First-principles data

With optB88-vdW//r2SCAN+rVV10, we obtain for the reaction O-H* + MoO2Cl2 → O-MoOCl2(OH)* on OH-terminated amorphous InGaZnO4 (6.9 OH nm⁻²) (1.16 nm² cell) (remark: not checked against measurements; one patch of a glass that a learned potential made; the slab has a lower form) a reaction energy to the adsorbed products relative to the separated reactants (annealed surface) of -1.51 eV. Calculations on the reaction O-H* + Hf(NMe2)4 → O-Hf(NMe2)3* + HNMe2 (Hf(NMe2)4 = tetrakis(dimethylamido)hafnium) at a full inhibitor layer of 2,2,6,6-tetramethyl-3,5-heptanedione (enol) (bound by Hthd + OH* → C11H19O2* + H2O; 1.4 per nm²) on OH-terminated amorphous SiO2 (4.1 OH nm⁻²) (1.45 nm² cell, gas at 10 Pa) with transition-state theory on ωB97M-V//r2SCAN+rVV10 (remark: not checked against measurements; from a constrained structure, not a true saddle; one patch of a glass that a learned potential made; the reference layer relaxed to a lower form; the slab has a lower form; with estimated vibrations) yield an Arrhenius activation energy of the reaction from the adsorbed state at 250 °C of 1.20 eV, a log10[k(250 °C)/s⁻¹] for the adsorbed precursor state reacting of -1.6, a log10(k_−1/s⁻¹) for the reverse step at 250 °C of 2.0 and a log10 of the reaction probability per impingement at T = 250 °C of -12.0. With r2SCAN on r2SCAN+rVV10 geometries, we obtain for a Cl atom (bonded to Si) of intact adsorbed SiMe2Cl2 on O(2×2)/Ru(0001) surface with hcp-site O at 1/4 ML coverage (coverage 0.99 per nm²) (remark: at best metastable, as a reacted form is lower) a Q_Bader of Cl (ground state) of -0.76 e.